DFT results

At the GGA-PBE level, PdCs$_{2}$O$_{2}$ (space group Immm) shows a net magnetization of 0.00 μB/atom. At the r2SCAN+U level, MnHPO$_{4}$ (space group Cc) shows a net magnetization of 0.00 μB/atom. At the r2SCAN+rVV10 level, AlSc$_{2}$C$_{2}$Cl (space group R3m) shows a net magnetization of 0.00 μB/atom. At the r2SCAN+rVV10 level, AuCs$_{2}$Br$_{4}$ (space group Cmmm) shows a net magnetization of 0.00 μB/atom. According to r²SCAN, Th$_{5}$B$_{2}$C$_{2}$ (space group P2/m) has a net magnetization of 0.00 μB/atom. At the r2SCAN+rVV10 level, InSrBa$_{2}$O (space group P4/mmm) shows a net magnetization of 0.00 μB/atom. At the r2SCAN+rVV10 level, NiMnO$_{4}$H$_{2}$ (space group P2$_{1}$/c) shows a net magnetization of 0.12 μB/atom. At the r2SCAN+rVV10 level, BaSi$_{2}$O$_{2}$N$_{2}$ (space group Cmc2$_{1}$) shows a net magnetization of 0.00 μB/atom. At the GGA-PBE level, antiperovskite BiCa$_{3}$N shows a net magnetization of 0.00 μB/atom. At the r2SCAN+U+rVV10 level, Cr$_{2}$O$_{3}$F (space group Amm2) shows a net magnetization of 0.83 μB/atom. At the r²SCAN level, Rb2HgF4 (space group I4/mmm) shows a net magnetization of 0.00 μB/atom. At the GGA-PBE level, Cu$_{2}$Pt$_{15}$Hf$_{3}$ (space group P4mm) shows a net magnetization of 0.00 μB/atom. According to GGA-PBE, Rh$_{6}$SrAs$_{4}$ (space group P$\bar{6}$m2) has a net magnetization of 0.00 μB/atom. According to r²SCAN, TlHf2TaO8 (space group P1) has a net magnetization of 0.00 μB/atom. At the r²SCAN level, ZrAsTe (space group Immm) shows a net magnetization of 0.00 μB/atom. At the r²SCAN level, potassium hexahydridoplatinate(IV) (space group Fm$\bar{3}$m) shows a net magnetization of 0.00 μB/atom. At the r²SCAN level, dilithium tetrafluoroberyllate (space group P$\bar{3}$m1) shows a net magnetization of 0.00 μB/atom. According to r²SCAN, LaSeO$_{4}$Br (space group Pc) has a net magnetization of 0.00 μB/atom. According to HSE, Pb$_{2}$CaTeO$_{6}$ (space group R$\bar{3}$) has a net magnetization of 0.00 μB/atom. At the HSE level, NaPS$_{2}$ (space group R$\bar{3}$m) shows a net magnetization of 0.00 μB/atom. At the r²SCAN level, Hf5Sn2Sb2 (space group Cmcm) shows a net magnetization of 0.00 μB/atom. At the r²SCAN level, Zr$_{3}$HfCN$_{3}$ (space group Pm$\bar{3}$m) shows a net magnetization of 0.00 μB/atom. According to r²SCAN, Ni6Fe3Si3O16 (space group Pmm2) (remark: the magnetic order is undecided) has a net magnetization of 0.21 μB/atom. According to r2SCAN+D4, Si$_{2}$H$_{6}$ICl (space group Cm) has a net magnetization of 0.00 μB/atom. At the GGA-PBEsol level, Co$_{2}$SrP$_{2}$ (space group I4/mmm) (remark: the magnetic order is undecided) shows a net magnetization of 0.14 μB/atom. At the GGA-PBE level, SrY2BeO5 (space group I4/mcm) shows a net magnetization of 0.00 μB/atom. At the r2SCAN+U level, CeNb3O9 (space group Ima2) shows a net magnetization of 0.00 μB/atom. According to GGA-PBE, tristrontium tellurate (space group R$\bar{3}$) has a net magnetization of 0.00 μB/atom. At the r2SCAN+U level, Ni$_{8}$O$_{9}$ (space group P$\bar{1}$) (remark: the magnetic order is undecided) shows a net magnetization of 0.35 μB/atom. At the r2SCAN+rVV10 level, YSrNI$_{2}$ (space group C2/m) shows a net magnetization of 0.00 μB/atom. At the r²SCAN level, Ru$_{3}$VC (space group Pm$\bar{3}$m) shows a net magnetization of 0.16 μB/atom. At the r2SCAN+U level, SrNiF5 (space group P42/mmc) shows a net magnetization of 0.00 μB/atom.